First-principles data

According to ωB97X-D3(BJ), gaseous BH2F⁺ (doublet, cation of: fluoroborane) has an ω_1 (harmonic, 6 modes in ascending order) of 439 cm⁻¹, an ω_2 (harmonic, 6 modes in ascending order) of 684 cm⁻¹, an ω_3 (harmonic, 6 modes in ascending order) of 874 cm⁻¹, an ω_4 (harmonic, 6 modes in ascending order) of 1546 cm⁻¹, an ω_5 (harmonic, 6 modes in ascending order) of 1675 cm⁻¹ and an ω_6 (harmonic, 6 modes in ascending order) of 2213 cm⁻¹.
At the B2GP-PLYP-D3(BJ)//ωB97X-D3(BJ) level, the gas-phase dissociation TaMeCl2 → TaMeCl + Cl (remark: not checked against measurements; a ground state's spin is unsure) shows a dissociation energy at 0 K of 5.16 eV.
At the RPBE//r2SCAN+rVV10 level, the reaction O-H* + Ru(EtCp)(dmpd) → O-Ru(EtCp)* + Hdmpd (first ligand exchange; dmpd = 2,4-dimethylpentadienyl) on (0001)-oriented α-Al$_2$O$_3$ with a hydroxylated surface, 15.3 bridge-bonded OH per nm² (1.37 nm² cell) (remark: r2SCAN+rVV10 missed its lab check on barriers; a higher saddle may lie on the way; a lower path may exist; includes a rearrangement after desorption; the saddle covers only part of the step) shows an overall kinetic barrier for reaction and desorption (largest cumulative climb between any state and a later one) of 3.75 eV.
At the LAK on r2SCAN geometries level, an O atom (bonded to 2 Ga and 1 Zn at 1.87 to 2.03 Å) in amorphous InGaZnO4 of low density (5.53 g/cm³) (defect-free, quenched sample 3) (remark: such values missed their lab check; a learned potential made the glass) shows a ¹⁷O NMR quadrupolar coupling parameter C_Q of 3.97 MHz.
According to rev-vdW-DF2//r2SCAN+rVV10, the reaction O-H* + Hf(MeCp)2Me(OMe) → O-Hf(MeCp)2(OMe)* + CH4 (Hf(MeCp)2Me(OMe) = methoxo(methyl)bis(methylcyclopentadienyl)hafnium) at a full inhibitor layer of (dimethylamino)trimethylsilane (bound by SiMe3(NMe2) + H* → SiC3H9* + C2H7N; 2.5 per nm²), less one molecule per cell, on amorphous HfO2 with 6.7 OH per nm² (1.19 nm² cell) (remark: not checked against measurements; a spectator ligand has slipped on or left its metal; an unconfirmed saddle; one patch of a glass that a learned potential made) has an apparent barrier (transition state vs. separated reactants) of 0.65 eV, an E$_a$ from the adsorbed state of 1.60 eV and a ΔE$_{TS}$ = E$_{TS}$(with inhibitor) − E$_{TS}$(without inhibitor), best site on each surface of 1.05 eV.
At the ωB97M-V//ωB97X-D3(BJ) (ωB97X-V for some structures) level, the gas-phase silylation reaction WCl$_5$ + SiHCl$_3$ → W(SiCl$_3$)Cl$_4$ + HCl shows an Eckart-barrier tunneling enhancement factor at the highest saddle point at 100 °C of 1.7, an Eckart-barrier tunneling enhancement factor at the highest saddle point at 200 °C of 1.4, an Eckart-barrier tunneling enhancement factor at the highest saddle point at 300 °C of 1.2 and an Eckart-barrier tunneling enhancement factor at the highest saddle point at 400 °C of 1.2.
According to r2SCAN+rVV10, a full inhibitor layer of butyltrihydroxysilane (bound by Si(nBu)(OH)3 → SiC4H11O3* + H*, opening a bond of the surface) on SiOCH model surface of methylated a-SiO$_2$ (2.8 Si-CH$_3$/nm², 1.4 OH/nm²) (1.45 nm² cell, 2.8 molecules per nm²) (remark: this method missed its lab check on layers' densities and losses; one patch of a glass that a learned potential made; the slab may have a lower form) has a mean energy of reaction per molecule of -1.66 eV and a ΔE$_{rxn}$ for re-adsorbing the most weakly bound molecule of -1.62 eV.
At the HISS level, a vacant O site near the interface of the HfO$_2$/SiO$_2$ stack on the (110) face of Si (2.9 Å into the amorphous HfO2 from interface 2, the first interface of SiO2 with HfO2, at a site bonded to 4 Hf, Fermi level at the VBM of Si, against O2 molecules) (remark: one site in one model; a nearby site is lower; a lower state of another sort isn't counted; not checked against measurements) shows a formation energy, charge state +1 of 5.31 eV and a formation energy, charge state 0 of 6.75 eV.
According to B2GP-PLYP-D3(BJ)//ωB97X-D3(BJ), the gas-phase dissociative electron attachment e⁻ + GaMe2(NiPr2) → GaMe2⁻ + NiPr2 (remark: not checked against measurements) has a 0 K thermochemical threshold energy of 2.50 eV.
According to HSE06, the H$_\text{i}$-Si$_\text{Ge}$ complex in diamond-cubic germanium [Fd$\bar{3}$m] (at the measured lattice, charge +1, C3v symmetry, local vibrational mode: the 2nd highest of 4, 2-fold degenerate) has a harmonic wavenumber for a supercell of 64 lattice sites with single-k-point sampling of 417 cm⁻¹.
According to r2SCAN on r2SCAN+rVV10 geometries, a freestanding (011)-oriented Hf$_{0.5}$Zr$_{0.5}$O$_2$ thin film 8 cation layers thick, cut from the ferroelectric orthorhombic Pca2_1 phase (polar axis c, Hf and Zr in alternate planes, at +1.5% biaxial strain, bare, faces named by its polarization as cut) (remark: not checked against measurements; the film left that phase as it relaxed, and what it became depends on the search) has a surface excess energy per unit area, averaged over both sides and referenced to the equally strained crystal of 1.417 J/m^2, a total energy minus that of the strain-free bulk P21/c structure of 492.5 meV per cation and a difference in vacuum energy level, positively poled face minus negatively poled face of 0.01 eV.
At the r2SCAN+rVV10 level, anatase TiO2 with 1 Be for Ti and 2 F for O in 16 formula units (lowest arrangement found, stress-free) (remark: this method missed its lab check; the rutile cell is partly reconstructed; the rutile cell can't hold a distortion that may lower it; these methods wrongly put other TiO2 phases below rutile) shows an energy relative to rutile of 22.8 meV per formula unit.
According to r2SCAN-D4//ωB97X-D3(BJ), the gas-phase reaction SiCl(CH3)3 + SiF(OH)(OSiH3)2 → Si(CH3)3(OSiF(OSiH3)2) + HCl (second reactant: a molecular model of a silanol beside a fluoride; surface modeled: silica) (remark: not checked against measurements) has a ΔH$_{rxn}$ at 298 K of -17.7 kJ/mol.
According to RPBE on rescaled r2SCAN geometries, an isolated [2$\bar{1}$$\bar{1}$0] nanowire with a diameter of 0.83 nm, made of MoP (molybdenum phosphide) [P$\bar{6}$m2] (12 atoms per repeat, as Mo6P6) (remark: functionals differ widely on its moments) has a largest local magnetic moment on any atom of 0.55 μB, a lowest site magnetic moment (largest moment taken as positive) of -0.03 μB and a net magnetic moment per 12-atom cell (sum of atomic moments) of 0.54 μB.
According to r²SCAN, Te_N at the (111) intrinsic stacking fault in GaN (gallium nitride) [F$\bar{4}$3m] (charge +1) (remark: not checked against measurements) has a dopant segregation energy at the site closest to the fault plane, taken from the side of the polar fault with the lower dopant energy, negative values meaning segregation is favored of 0.206 eV and a dopant segregation energy at the most favorable site near the fault, taken from the side of the polar fault with the lower dopant energy, negative values meaning segregation is favored of -0.066 eV.
According to PBEsol, diffusion of the Ni self-interstitial along the Σ5 (210)[001] symmetric tilt grain boundary in CsCl-type NiAl (remark: not checked against measurements) has a ΔE$_m$ ([001]) of 0.48 eV, a ΔE$_m$ ([1$\bar{2}$0]) of 1.19 eV, a lowest-direction migration energy relative to bulk of 0.28 eV and a migration barrier in the easiest direction minus the bulk's, plus the segregation energy of -2.62 eV.
At the ωB97X-D3(BJ) level, gaseous PtCl2⁺ (quartet, cation of: platinum dichloride) shows a zero-point energy E$_{ZP}$ of 0.068 eV.
According to harmonic transition-state theory on optB88-vdW//rev-vdW-DF2, the fragmentation of adsorbed SiCl$_2$OCH$_3$ into CH$_3$O and SiCl$_2$ adspecies on Si-terminated TaSi$_2$(10$\bar{1}$2) (remark: the same calculation in rev-vdW-DF2 missed its lab check on barriers) has a log₁₀ of the forward rate constant k$_f$ (s⁻¹) at 200 °C of 8.9, a log₁₀ of the forward rate constant k$_f$ (s⁻¹) at 300 °C of 9.6, a log₁₀ of the forward rate constant k$_f$ (s⁻¹) at 400 °C of 10.1 and a log₁₀(k_−1/s⁻¹), reverse step, per site with θ = 1 for each reacting adsorbate, T = 300 °C of 11.8.
At the r²SCAN level, an In atom (bonded to 7 O; 2.66 Å from the defect) at an O vacancy holding two H (charge +2; as one H on metal and a hydroxyl; the missing O was bonded to 4 In; nearest metals In at 2.1 Å, In at 2.2 Å, In at 2.3 Å, In at 2.6 Å and In at 3.6 Å) in amorphous ternary oxide containing indium and gallium in a mole ratio of 2 to 1 (remark: not checked against measurements; a learned potential made the glass; without the cell's charged background, about 0.2 eV higher per unit of positive charge; with the core hole its sign may differ) shows an In 1s binding energy shift in the initial-state approximation, relative to the In mean in the pristine film of -0.12 eV and an initial-state In 1s core-level binding energy shift relative to the same atom in the defect-free structure of 0.20 eV.
According to scalar-relativistic LDA, an isolated F⁰–Pt⁰ atom pair (lowest electronic state found, head-on collision, by centre-of-mass energy) (remark: not checked against measurements; lacks spin-orbit coupling, which matters here) has a closest-approach distance at 1 eV of 1.411 Å, a closest-approach distance at 3 eV of 1.369 Å, a closest-approach distance at 10 eV of 1.272 Å, a closest-approach distance at 30 eV of 1.126 Å, a closest-approach distance at 100 eV of 0.914 Å and a closest-approach distance at 300 eV of 0.708 Å.
At the HSE06 ΔSCF on r2SCAN+rVV10 geometries level, a C atom (in CH3; bonded to 3 H, and to Si of the surface; one of 3 alike) of reacted GaMe3 (split into Ga (on N) and 3 × CH3 (on Si)) on bare β-Si$_3$N$_4$ (0001) surface (coverage 0.67 per nm²) (remark: not checked against measurements; the surface is metastable, as it has a lower form; other products may be lower) shows a C 1s binding energy shift with respect to C bound to 3 H and one Ga in gaseous trimethylgallium of -0.15 eV.
At the harmonic transition-state theory on r2SCAN+rVV10//rev-vdW-DF2 level, the H-transfer step from adsorbed CH$_3$CO to the Ir(111) surface, CH$_3$CO* → CH$_2$CO* + H* (remark: the same calculation in rev-vdW-DF2 missed its lab check on barriers) shows a log₁₀ of the forward rate constant k$_f$ (s⁻¹) at 200 °C of 4.0, a log₁₀ of the forward rate constant k$_f$ (s⁻¹) at 300 °C of 5.4, a log₁₀ of the forward rate constant k$_f$ (s⁻¹) at 400 °C of 6.4 and a log₁₀(k_−1/s⁻¹), reverse step, per site with θ = 1 for each reacting adsorbate, T = 300 °C of 6.3.
At the transition-state theory on r2SCAN+rVV10 level, the reaction Si-C + HBr → Si-Br + H-C of one molecule with one Si-C bond in amorphous Si$_{36}$N$_{22}$C$_{28}$H$_{54}$ (SiCN:H, [H] = 39 at.%) (at one 1.92 Å bond picked for a low transition state, with the attacked Si bonded to 2 N and 2 C, and the leaving C to 1 H and 3 Si at angles of 93°, 102° and 146° to the bond) (remark: not checked against measurements; the glass is a bond-switching model; the highest of 2 saddles; no tunnelling or back reaction) shows a log10 of the pre-exponential factor in s⁻¹ at 25 °C, including the zero-point contribution of 13.5, a log10 of the rate constant in s⁻¹ from the pre-reaction complex at 400 °C of 10.6, a log₁₀ k$_{eff}$ (effective rate per bond in s⁻¹, equilibrium with 1 bar gas, 400 °C) of 7.3, a log10 of the pre-exponential factor in s⁻¹ at 400 °C, including the zero-point contribution of 13.0, a log10 of the rate constant in s⁻¹ from the pre-reaction complex at 900 °C of 11.5 and a log₁₀ k$_{eff}$ (effective rate per bond in s⁻¹, equilibrium with 1 bar gas, 900 °C) of 6.8.
At the scalar-relativistic MP2 level, an isolated Sn⁰–Pb⁰ atom pair (lowest electronic state found, classical scattering by the repulsive part of the potential, by centre-of-mass energy) (remark: not checked against measurements) shows a σ$_{MT}$(E = 100 eV) of 5.85 Å² and a σ$_{MT}$(E = 300 eV) of 3.92 Å².
At the LAK on r2SCAN geometries level, a Ga atom (bonded to 4 O; 3.35 Å from the defect) at interstitial H (charge -1; as a hydroxyl; nearest metals Ga at 2.5 Å, Ga at 2.5 Å, Ga at 2.8 Å, Ga at 3.0 Å and Ga at 3.0 Å) in a-Ga$_2$O$_3$ (remark: such values missed their lab check; a learned potential made the glass; metals trap two of the electrons, and in HSE06 such forms are almost never as stable as charge +1; includes a lasting rearrangement of the glass; the sign means little, as η is near 1) shows a ⁷¹Ga NMR quadrupolar coupling parameter C_Q of 25.2 MHz.
At the r2SCAN+rVV10 level, a vacancy of Li at the 180° domain wall on (11-20) in R3c LiTaO3 (the Y wall, charge -1, defect at (0.25, 0.25, 0.25) of the non-polar parent's rhombohedral cell, one defect per 81 Å² of wall) (remark: not checked against measurements; uncorrected for its images' field, which can attract the wall) shows an energy barrier for the domain wall to step through the defect in the easier direction of 0.084 eV, an E$_b$ (wall step through the defect, harder direction) of 0.110 eV, an overall migration barrier of the domain wall past the defect in the easier direction of 0.195 eV and an overall energy barrier for the domain wall to pass the defect, harder direction of 0.195 eV.
According to HSE06 on r2SCAN+rVV10 geometries, Al_Hf at the head-to-tail 90° (011) DW in o-HfO$_2$ (Pca21) (a twin that exchanges b and c, by the operation (a,c,b), charge -1, defect at (0, 0, 0) of the non-polar parent's cell, one defect per 74 Å² of wall, wall moving with oxygen staying in its cation tetrahedron) (remark: not checked against measurements) has a domain-wall motion barrier without the defect, for the same wall area of 0.060 eV.
According to r2SCAN molecular dynamics, one impact of a neutral 25 eV Ar atom on clean Si(100)-p(2×2) (buckled dimers) + 13.5 F/nm² (incident along the normal, aimed at a point 0.1 Å from the middle of the widest gap between the top atoms, on a line that passes 1.44 Å from F 0.5 Å below the top and 0.89 Å from Si 3.5 Å below the top, slab at 0 K, at the moment of the greatest force on the projectile) (remark: one trajectory, not a mean) has a projectile force F$_{proj}$ of 18.6 eV/Å, an internuclear distance between the projectile and the closest Si atom of 1.70 Å, a depth of the incident particle beneath the highest host atom (negative when above) of 2.03 Å and an E$_{kin}$ of the projectile of 4.86 eV.
At the LDA level, lutetium-doped wurtzite Al$_{0.83}$Sc$_{0.17}$N (16.7% of cation sites) (stress-free, one quasi-random Al32Sc8Lu8N48 cell) shows a stiffened longitudinal acoustic velocity along c of 7.28 km/s.
According to transition-state theory on CCSD(T)//PBE0-D3(BJ) with Lindemann falloff, the gas-phase reaction CH3NH2 → CH2NH + H2 (remark: the same calculation in ωB97M-V missed its lab check on main-group rates) has a log10 of the pressure-dependent rate constant in s⁻¹ at 300 °C and 100 Pa of N$_2$ of -26.3.
At the PBE0-D3(BJ)/SMD//B3LYP-D4 with no outer waters level, the reaction [NbO(OH)3(H2O)2] (distorted octahedral, S = 0) → [NbO(OH)3(H2O)] (trigonal bipyramidal, S = 0) in water (balanced by liquid water) (remark: not checked against measurements) shows a ΔG° at 25 °C of -6.0 kJ/mol.
According to harmonic transition-state theory on r2SCAN+rVV10//rev-vdW-DF2, the Co(CH$_2$CHCH$_2$)(CO)$_3$* fragmentation step giving Co(CO)$_3$* + CH$_2$CHCH$_2$* on a CoSi(100) slab with an Co/Si mixed termination (remark: the same calculation in rev-vdW-DF2 missed its lab check on barriers; the energy of spin polarization is rev-vdW-DF2's; the slab's lower magnetic state isn't used) has a log₁₀ of the forward rate constant k$_f$ (s⁻¹) at 200 °C of -0.2, a log₁₀ of the forward rate constant k$_f$ (s⁻¹) at 300 °C of 2.2 and a log₁₀ of the forward rate constant k$_f$ (s⁻¹) at 400 °C of 4.0.